r²SCAN+rVV10 predicts that boron-doped ZrO2 in the polar Pca2_1 phase, B on 12.5% of cation sites with compensating V_O on 3.12% of O sites (stress-free, one quasi-random Zr28B4O62 cell) (remark: the polar phase is strongly distorted) has a volume per cation site of 33.75 Å³ and a mean polar displacement of the anions from their fluorite sites of 0.204 Å.
PBE0-D3(BJ)//ωB97X-D3(BJ) gives dissociative electron attachment to gas-phase Mo(OH) giving OH⁻ and Mo (remark: not checked against measurements) a thermochemical threshold energy at 0 K of 1.89 eV.
B2GP-PLYP-D3(BJ)//ωB97X-D3(BJ) gives the gas-phase dissociative ionization e⁻ + WO2(OH)(OtBu) → WO2(OtBu) + OH⁺ + 2 e⁻ (remark: not checked against measurements) a thermochemical threshold energy at 0 K of 18.09 eV.
RPBE predicts that Zn at the Σ5 (210)[001] symmetric tilt grain boundary in fcc Ir (one solute atom per 0.83 nm²) (remark: only its sign in r2SCAN was checked against measurements; the fracture surfaces are metastable) has a Rice-Wang change in the work of separation per solute atom (negative if embrittling) (solute at its most stable site on either fracture surface) of -1.18 eV.
B2GP-PLYP-D3(BJ)//ωB97X-D3(BJ) predicts that gaseous RhCp(C2H4)(CO) (name: carbonyl(cyclopentadienyl)(ethylene)rhodium) (remark: not checked against measurements) has a vertical ionization energy of 7.54 eV, an adiabatic ionization energy of 7.28 eV, an adiabatic electron affinity of 0.13 eV and an anion vertical detachment energy of 0.86 eV.
r²SCAN ΔSCF predicts that a Ga atom (with a share of the trapped electrons; neighbours O at 1.88, 1.89 and 2.04 Å; nearest metal Zn at 2.87 Å; 1.6 Å from the defect) at an O vacancy (charge 0; the missing O was bonded to 1 In, 2 Ga and 1 Zn; nearest metals Ga at 1.6 Å, In at 2.1 Å, Ga at 2.2 Å, Zn at 2.5 Å and Ga at 2.9 Å) in amorphous InGaZnO4 of low density (4.75 g/cm³) (remark: not checked against measurements; a learned potential made the glass) has a core-level Ga 2p binding-energy shift (relative to its element's mean in the defect-free film) of -0.88 eV.
a mean-field microkinetic model on optB88-vdW//rev-vdW-DF2 (worse than guessing on published processes) predicts that Rh thermal ALD on Rh(111) with RhF6 as the precursor and SiH4 as the co-reactant (doses: 10 Pa for 2 s then 100 Pa for 10 s, with 5 s purges) (remark: this model missed its lab check; some by-products' volatility is assumed; saturation is unsure, as dense layers rebuild the surface) has a highest temperature of the ALD window (scanned from 50 to 400 °C) of 400 °C.
HSE06 on r²SCAN geometries predicts that a Ga atom (neighbours O at 1.82, 1.86 and 1.96 Å; nearest metal In at 2.84 Å; 2.68 Å from the defect) with the most spin in its sphere at an O vacancy holding one H (charge 0; as H on metal; the missing O was bonded to 2 In and 1 Ga; nearest metals In at 1.9 Å, In at 2.0 Å, Ga at 2.7 Å, In at 3.4 Å and In at 3.6 Å) in amorphous In-Ga-O with In:Ga = 2:1 (remark: a learned potential made the glass; it may ionize in a larger cell; this form is never the stable one in HSE06) has a net s spin on the atom (in its PAW sphere) of 0.117 electrons, a net p spin on the atom (in its PAW sphere) of 0.125 electrons and a net d spin on the atom (in its PAW sphere) of 0.011 electrons.